r2SCAN meta-GGA gives Ag₂InF₆ [P2₁/c, No. 14] an Ag 4d orbital occupancy per atom of 9.6, a centroid of the occupied Ag 4d PDOS (E_F = 0) of -1.84 eV, an In 5s orbital occupancy per atom of 0.4, a centroid of the occupied In 5s PDOS (E_F = 0) of -6.27 eV, an In 5p orbital occupancy per atom of 0.5 and a centroid of the occupied In 5p PDOS (E_F = 0) of -4.71 eV.

r2SCAN+rVV10 predicts that Rb2LaUSe4 [P2/m] has a magnetization M of 0.0 μB/atom.

r2SCAN meta-GGA predicts that BaInSi [Imma, No. 74] has an ω_p of 3.73 eV, a v_F,rms of 6.71 ×10⁵ m/s, a bulk resistivity × electron mean free path of 24.5 ×10⁻¹⁶ Ω m², a minimum plasma energy ħω_p of 2.66 eV, a plasma frequency along the direction where it is highest of 5.15 eV and a ρλ along the most favorable axis of 13.1 ×10⁻¹⁶ Ω m².

r2SCAN meta-GGA predicts that Sc₂NiP₂ [P6₃/mmc, No. 194] has an absorptive part of the interband relative permittivity at 3 eV of 11 and an absorptive part of the interband relative permittivity at 5 eV of 8.8.

r2SCAN meta-GGA gives LaPt₄GaAl₂ [R3̄m, No. 166] a CIE L* of 83, a CIE a* of -2, a yellowness (b*) of 14 and a C* value in CIELAB color space of 14.

r2SCAN shifted to the HSE06 gap gives LaIrF6 [Fm-3m] a RI (long-wavelength limit) of 1.50, a high-frequency dielectric constant of 2.25, a n(589 nm) of 1.51, an Abbe number of 51, a lowest photon energy with direct absorption coefficient α_dir ≥ 1 μm⁻¹ of 4.81 eV and a calculated optical absorption onset relative to E_g of 0.36 eV.

r2SCAN shifted to the HSE06 gap predicts that La₂MgN₂Cl₂ [I4/mmm, No. 139] has a calculated optical absorption onset relative to E_g of 1.18 eV, a lowest photon energy with direct absorption coefficient α_dir ≥ 10 μm⁻¹ of 3.56 eV, a direct contribution to the absorption coefficient at 589 nm of 0.00 per μm and a maximum theoretical PV efficiency for a 0.5-micrometer-thick absorber (direct absorption only) of 5.1 %.

r2SCAN meta-GGA predicts that ZrRh₂Au [P4/mmm, No. 123] (remark: metallic, and in good metals electrons carry most of the heat) has a Pugh ratio (K/G) of 2.13, a compressional wave velocity of 5.16 km s⁻¹, a shear wave velocity of 2.77 km s⁻¹, an average elastic wave velocity v_m of 3.10 km s⁻¹, a Debye temperature (Θ_D) of 366 K and an amorphous limit of the lattice thermal conductivity of 0.94 W/(m·K).